DFT results

DFT (r2SCAN) run on tetragonal CaPdCuAs2 (I-4m2) finished: As–As nearest-neighbor distance = 2.48 Å, minimum Cu–As interatomic distance = 2.50 Å, minimum Pd–As interatomic distance = 2.50 Å, minimum Ca–As interatomic distance = 3.21 Å
r²SCAN+U run on cubic YCu3Ni4O12 (Im-3) finished: minimum Cu–O interatomic distance = 1.85 Å, minimum Ni–O interatomic distance = 1.93 Å, minimum Y–O interatomic distance = 2.52 Å
r²SCAN+rVV10 run on triclinic C13H13F3N2O4S (P-1) finished: minimum C–H interatomic distance = 1.08 Å, minimum C–O interatomic distance = 1.22 Å, minimum C–F interatomic distance = 1.34 Å, minimum C–N interatomic distance = 1.35 Å, C–C nearest-neighbor distance = 1.37 Å, minimum O–S interatomic distance = 1.45 Å
DFT (r2SCAN) run on CuHgSeCl (Pbam) finished: minimum Cu–Cl interatomic distance = 2.23 Å, minimum Cu–Se interatomic distance = 2.35 Å, minimum Hg–Se interatomic distance = 2.53 Å